DFT results

| Compound | Space group | System | Functional | Remark | Result |
|---|---|---|---|---|---|
| MgCd3S4 (magnesium cadmium sulfide) | P2_1/m, no. 11 | P dopant on a S site (next to 6 Cd), 1 in 16 | GGA-PBEsol | doubtful: the moment doesn't fit the electron count, so bands are partly filled on this k-mesh | calculated E_gap (HOMO-LUMO) 0.000 eV |
| As5Ga4In2Sb | P3m1, no. 156 | neutral vacant In site (next to 4 As), 36-atom cell | r2SCANh | doubtful: the step to a band edge, which was taken from another method's bands, may not hold here | calculated E_gap (HOMO-LUMO) 0.000 eV |
| ZrTi3O8 (zirconium titanium oxide) | Pm, no. 6 | Nb dopant on a Ti site (site 3 of 3), 1 in 6 | HSE | - | calculated E_gap (HOMO-LUMO) 0.000 eV |
| InGa2PSb2 | Imm2 | neutral Ga vacancy (next to 2 P and 2 Sb), 30-atom cell | PBE+D3(BJ) | - | calculated E_gap (HOMO-LUMO) 0.000 eV |
| CsCd4As3 (cesium cadmium arsenide) | P4/mmm, no. 123 | Rb dopant on a Cs site, 1 in 4 | PBEsol+D3(BJ) | - | calculated E_gap (HOMO-LUMO) 0.183 eV |
| Ga3InSSe3 | P3m1, no. 156 | neutral S self-interstitial, 32-atom cell | PBE+D4 | - | calculated E_gap (HOMO-LUMO) 0.659 eV |
| Ti3Al | P63/mmc | Ga substituting for Al, 1 in 6 | r²SCAN | - | calculated E_gap (HOMO-LUMO) 0.000 eV |
| SnGe3 | P1 | neutral Sn vacancy (next to 1 Ge and 3 Sn), 24-atom cell | LDA | - | calculated E_gap (HOMO-LUMO) 0.000 eV |
| zinc-blende GaSb | F-43m | Se substituting for Sb, 25% Se | revPBE | - | calculated E_gap (HOMO-LUMO) 0.000 eV |
| Li3SbTe4 | P-43m, no. 215 | As dopant on a Te site, 1 in 16 | HSE | - | calculated E_gap (HOMO-LUMO) 0.985 eV; total magnetization of the cell 1 Bohr magnetons; largest local spin magnetic moment μ_spin 0.353 Bohr magnetons |
| Sn3GeSe8 | P-3m1 | Bi substituting for Sn (site 1 of 2), 1 in 9 | PBE+D3(BJ) | - | calculated E_gap (HOMO-LUMO) 0.000 eV |
| As2Ga5Sb3 | Cm, no. 8 | Te dopant on a Sb site (site 2 of 3), 1 in 9 | PBE+D3 | - | calculated E_gap (HOMO-LUMO) 0.000 eV |
| Si-XII | - | neutral lattice vacancy (site 2 of 2), 32-atom cell | r²SCAN | - | calculated E_gap (HOMO-LUMO) 0.000 eV |
| Sn3Si (tin silicide) | P-4m2, no. 115 | neutral Sn self-interstitial, 32-atom cell | LDA | - | calculated E_gap (HOMO-LUMO) 0.000 eV |
| MoSeTe | P-6m2, no. 187 | neutral F interstitial defect, 24-atom cell | rev-vdW-DF2 | doubtful: the moment doesn't fit the electron count, so bands are partly filled on this k-mesh | calculated E_gap (HOMO-LUMO) 0.000 eV |
| 2H-MoTe2 | P6_3/mmc, no. 194 | neutral vacant Te site, 24-atom cell | r2SCAN+rVV10 | - | calculated E_gap (HOMO-LUMO) 0.194 eV |
| Ag2InGaO4 (silver indium gallium oxide) | P-6m2, no. 187 | N dopant on an O site (site 2 of 4), 12.5% N | optB88-vdW | - | calculated E_gap (HOMO-LUMO) 0.000 eV |
| Ta2O5 (tantalum oxide) | C2/m, no. 12 | P dopant on an O site (site 1 of 3), 5% P | PBE0@PBE | - | calculated E_gap (HOMO-LUMO) 2.196 eV; total magnetization of the cell 1 Bohr magnetons; largest local spin magnetic moment μ_spin 0.287 Bohr magnetons |
| Al2AsBi | P3m1, no. 156 | neutral As on the Al site (next to 1 As and 3 Bi), 36-atom cell | GGA-PBE | - | calculated E_gap (HOMO-LUMO) 0.000 eV |
| PtS2Se2Sn | P3m1, no. 156 | neutral Sn self-interstitial, 24-atom cell | LDA | - | calculated E_gap (HOMO-LUMO) 0.000 eV |
| Li2TaNbO6 (lithium tantalum niobium oxide) | R3, no. 146 | neutral Li on the Ta site, 40-atom cell | HSEsol | - | calculated E_gap (HOMO-LUMO) 0.000 eV; total magnetization of the cell 4 Bohr magnetons; largest local spin magnetic moment μ_spin 0.960 Bohr magnetons |
| SnAsSe3 | - | Ga substituting for Sn in a sheet, 1 in 6 | HSE | doubtful: the step to a band edge, which was taken from another method's bands, may not hold here | calculated E_gap (HOMO-LUMO) 0.000 eV |
| Na3OCl | Pm-3m | neutral O vacancy, 35-atom cell | HSE06@PBE | - | calculated E_gap (HOMO-LUMO) 1.796 eV |
| chalcopyrite AgInSe2 | - | neutral In on the Ag site, 32-atom cell | GGA-PBE | - | calculated E_gap (HOMO-LUMO) 0.000 eV |
| Pb4S3Se | Pm-3m, no. 221 | neutral Se on the Pb site (next to 4 S and 2 Se), 32-atom cell | GGA-PBE | - | calculated E_gap (HOMO-LUMO) 0.000 eV |
| Mo4S3Te5 | Cm, no. 8 | neutral vacant Te site (site 2 of 5), 24-atom cell | rVV10 | - | calculated E_gap (HOMO-LUMO) 0.000 eV |
| intermetallic ThGa2 | I4_1/amd, no. 141 | under +1.6% of biaxial strain in the (001) plane | r²SCAN | - | calculated E_gap (HOMO-LUMO) 0.000 eV |
| Sn2GeSiO8 | Cmm2 | Bi substituting for Sn (site 1 of 2), 1 in 8 | HSE | - | calculated E_gap (HOMO-LUMO) 0.418 eV; largest local spin magnetic moment μ_spin 0.143 Bohr magnetons |
| SnSi5 (tin silicide) | P3m1, no. 156 | Ga dopant on a Si site (site 2 of 5), 20% Ga | LDA | - | calculated E_gap (HOMO-LUMO) 0.000 eV |
| B2NP | P3m1, no. 156 | Ge dopant on a P site, 1 in 9 | optB88-vdW | - | calculated E_gap (HOMO-LUMO) 0.000 eV |
| LaAlSi (lanthanum aluminum silicide) | I4_1md, no. 109 | neutral vacant Al site, 30-atom cell | GGA-PBE | - | calculated E_gap (HOMO-LUMO) 0.000 eV |
| S3SeW2 | R3m, no. 160 | neutral vacant W site (next to 6 S), 24-atom cell | r2SCAN+D3(BJ) | - | calculated E_gap (HOMO-LUMO) 0.000 eV |